Simulation summary

crystal, space group, theory, remark, ΔHf [eV/atom]
perovskite Ti3AlC, -, DFT-LDA, -, -0.65
AgInS2, "P3m1, No. 156", PET-OMat-S (machine-learned potential), -, -0.36
In2GaAl3N6, "Cm, No. 8", DFT (PBE), doubtful: it includes the strain energy of another functional's geometry, -0.63
YNbO4, "P-4m2, No. 115", DFT (PBE), -, -2.96
Si3C2Sn, "P3m1, No. 156", r²SCAN+rVV10, doubtful: it includes the strain energy of another functional's geometry, 0.16
LaNi2Zn, "P63/mmc, No. 194", MACE-MPA-0 (machine-learned potential), -, -0.34
VFe2, P-3m1, RPBE, doubtful: it includes the strain energy of another functional's geometry, 0.24
Ni7Ge2Si2, "P3m1, No. 156", SevenNet-l3i5 (machine-learned potential), -, -0.37